near-interface V_O–N defect in the m-HfO2(001)/a-SiO2 stack, distance to interface 1 = 5.9 Å, in m-HfO2 | DFT-HSE06 (remark: one site in one model; not checked against measurements) | E_bind of N (isolated-atom reference, positive = stable against loss of the atom), same charge +2 with and without the atom 1.97 eV | E_bind of N (isolated-atom reference, positive = stable against loss of the atom), same charge +1 with and without the atom 4.01 eV | E_bind of N (isolated-atom reference, positive = stable against loss of the atom), same charge 0 with and without the atom 5.95 eV | E_bind of N (isolated-atom reference, positive = stable against loss of the atom), same charge -1 with and without the atom 9.28 eV | binding energy (positive if bound) relative to a free N atom (Fermi level at mid-gap of monoclinic HfO2) 4.76 eV | binding energy (positive if bound) relative to a free N atom (Fermi level at the CBM of monoclinic HfO2) 9.16 eV
an O vacancy with added N near the interface of SiO2 on Si(001) (model 3), 0.3 Å into the Si from interface 1 | DFT-r2SCAN (remark: one site in one model; includes a wider rearrangement of the stack; its depth differs with its charge; not checked against measurements) | binding energy referenced to a single N atom in vacuum (p-type limit with EF at the Si VBM, positive for exothermic binding) 6.08 eV